First-principles data

transition-state theory on r2SCAN+rVV10 gives the reaction [C4H9S]* + Hf(NO3)4 → NO3* + [C4H9S]Hf(NO3)3 at a full inhibitor layer of butanethiol (bound by BuSH → C4H9S* + ½ H2; 6.1 per nm²), less one molecule per cell, on clean Cu(111) surface (1.48 nm² supercell, gas pressure 10 Pa) (remark: not checked against measurements; from a constrained structure, not a true saddle; the adsorbed precursor is ionized, so this holds only at about one per cell; the products lie above the transition state; with estimated vibrations) a lg(A/s⁻¹) for the forward reaction of the adsorbed reactant, T = 250 °C of 13.0 and a log10 of the rate constant from the adsorbed state in s⁻¹ at 250 °C of -4.5.